DFT results

We ran GGA-PBEsol on CdCoMnNi (F-43m) and found that its elastic Debye temperature is 356.0 K.
We ran HISS on AgAl6IrTi (P4mm) (in the unit cell of TiIrCuAl6) and found that its calculated band gap is 0.00 eV.
When AlYZr (P4/nmm) is calculated with r²SCAN, the phonon-limited resistivity at 300 K is 76.4 μΩ cm.
When F6NO2Pd (Cmmm) (at 1.5 GPa) is calculated with optB86b-vdW, the density of states within about 0.2 eV of the Fermi level is 0.640 states/eV per atom, the spin polarisation near the Fermi level is -57.10 % and the largest spin moment on one atom is 0.363 μB.
We ran optB86b-vdW on PtSc3Zn2 (P-3m1) and found that its volume is 17.9 Å³/atom.
When Ba5In (P4/mmm) is calculated with r²SCAN, the lattice constant a is 4.346 Å, the lattice constant c is 18.22 Å, the density is 3.867 g/cm³, the mean distance to the nearest neighbour is 4.003 Å, the shortest distance from Ba to its first shell of neighbours is 3.661 Å and the longest distance from Ba to its first shell of neighbours is 4.765 Å.
When C15 Co2Zr (uniaxial [001] strain of -1.6%) is calculated with HSE, the density of states within about 0.2 eV of the Fermi level is 0.869 states/eV per atom.
We ran GGA-PBEsol on Ba2C2Te (C2/m) and found that its formation energy is -0.63 eV/atom.